Computed values

When Pr9Ga4 (space group I4/m) is calculated with DFT-r2SCAN, the R at λ = 450 nm is 56 %, the R at λ = 550 nm is 56 %, the R at λ = 633 nm is 57 % and the R at λ = 650 nm is 58 %.
When La2AgAl3 (space group Cm) is calculated with DFT-r2SCAN, the R at λ = 450 nm is 58 %, the R at λ = 550 nm is 57 %, the R at λ = 633 nm is 55 % and the R at λ = 650 nm is 55 %.
When SnGaZr2 (space group P2_1/m, #11) is calculated with DFT-r2SCAN, the R at λ = 450 nm is 42 %, the R at λ = 550 nm is 48 %, the R at λ = 633 nm is 48 % and the R at λ = 650 nm is 48 %.
When SmZnTl (space group P63/mmc) is calculated with DFT-r2SCAN, the R at λ = 450 nm is 47 %, the R at λ = 550 nm is 46 %, the R at λ = 633 nm is 51 % and the R at λ = 650 nm is 52 %.
We ran DFT-r2SCAN on Ti8N5 (space group P-4m2, #115) and found that its R at λ = 450 nm is 51 %, its R at λ = 550 nm is 55 %, its R at λ = 633 nm is 57 % and its R at λ = 650 nm is 58 %.
When Y5PSe4 (space group I4/mmm, #139) is calculated with DFT-r2SCAN, the R at λ = 450 nm is 14 %, the R at λ = 550 nm is 25 %, the R at λ = 633 nm is 53 % and the R at λ = 650 nm is 59 %.
When LaBa2Se3 (space group P-3m1, #164) is calculated with r²SCAN+rVV10, the R at λ = 450 nm is 15 %, the R at λ = 550 nm is 7 %, the R at λ = 633 nm is 8 % and the R at λ = 650 nm is 9 %.
When PtFeNb2 (space group P4/mmm, #123) is calculated with DFT-r2SCAN, the R at λ = 450 nm is 58 %, the R at λ = 550 nm is 58 %, the R at λ = 633 nm is 60 % and the R at λ = 650 nm is 61 %.
When AlFe2Y2 (space group P4/mbm, #127) is calculated with DFT-r2SCAN, the R at λ = 450 nm is 55 %, the R at λ = 550 nm is 55 %, the R at λ = 633 nm is 54 % and the R at λ = 650 nm is 54 %.
When In2Zr9Hf (space group P4/mmm, #123) is calculated with DFT-r2SCAN, the R at λ = 450 nm is 54 %, the R at λ = 550 nm is 57 %, the R at λ = 633 nm is 60 % and the R at λ = 650 nm is 61 %.
When AlMg2 (space group P-62m, #189) is calculated with DFT-r2SCAN, the R at λ = 450 nm is 85 %, the R at λ = 550 nm is 84 %, the R at λ = 633 nm is 84 % and the R at λ = 650 nm is 84 %.
We ran DFT-r2SCAN on ZnNi2Zr (space group Fm-3m, #225) and found that its R at λ = 450 nm is 43 %, its R at λ = 550 nm is 53 %, its R at λ = 633 nm is 47 % and its R at λ = 650 nm is 45 %.
We ran DFT-r2SCAN on BiMg2CaN (space group P4/mmm, #123) and found that its R at λ = 450 nm is 40 %, its R at λ = 550 nm is 36 %, its R at λ = 633 nm is 34 % and its R at λ = 650 nm is 34 %.
When Dy6FeSb2 (space group P-62m) is calculated with r²SCAN+rVV10, the R at λ = 450 nm is 36 %, the R at λ = 550 nm is 40 %, the R at λ = 633 nm is 45 % and the R at λ = 650 nm is 46 %.
We ran DFT-r2SCAN on L12 Co3W and found that its R at λ = 450 nm is 67 %, its R at λ = 550 nm is 68 %, its R at λ = 633 nm is 70 % and its R at λ = 650 nm is 69 %.
We ran DFT-r2SCAN on Zn8Cu2Pd (space group Imm2, #44) and found that its R at λ = 450 nm is 62 %, its R at λ = 550 nm is 63 %, its R at λ = 633 nm is 64 % and its R at λ = 650 nm is 66 %.
When Al2Pt2Ni2MnTi (space group P-4m2, #115) is calculated with DFT-r2SCAN, the R at λ = 450 nm is 47 %, the R at λ = 550 nm is 51 %, the R at λ = 633 nm is 48 % and the R at λ = 650 nm is 47 %.
When InCu4Y5 (space group P4/mmm, #123) is calculated with DFT-r2SCAN, the R at λ = 450 nm is 42 %, the R at λ = 550 nm is 42 %, the R at λ = 633 nm is 46 % and the R at λ = 650 nm is 47 %.
When Bi3InPt4Sr2 (space group P-4m2, #115) is calculated with r²SCAN+rVV10, the R at λ = 450 nm is 40 %, the R at λ = 550 nm is 51 %, the R at λ = 633 nm is 57 % and the R at λ = 650 nm is 57 %.
We ran DFT-r2SCAN on KV2TeO8 (space group C2/m) and found that its R at λ = 450 nm is 14 %, its R at λ = 550 nm is 9 %, its R at λ = 633 nm is 9 % and its R at λ = 650 nm is 9 %.
We ran DFT-r2SCAN on VYB4 (space group P6/mmm, #191) and found that its R at λ = 450 nm is 50 %, its R at λ = 550 nm is 53 %, its R at λ = 633 nm is 56 % and its R at λ = 650 nm is 56 %.
When SnCuLaCa (space group F-43m, #216) is calculated with DFT-r2SCAN, the R at λ = 450 nm is 60 %, the R at λ = 550 nm is 55 %, the R at λ = 633 nm is 46 % and the R at λ = 650 nm is 44 %.
We ran DFT-r2SCAN on AlGa3Cu4La2 (space group P-4m2, #115) and found that its R at λ = 450 nm is 47 %, its R at λ = 550 nm is 52 %, its R at λ = 633 nm is 51 % and its R at λ = 650 nm is 53 %.
When Ni5SrAs3 (space group Cmcm, #63) is calculated with DFT-r2SCAN, the R at λ = 450 nm is 43 %, the R at λ = 550 nm is 54 %, the R at λ = 633 nm is 59 % and the R at λ = 650 nm is 58 %.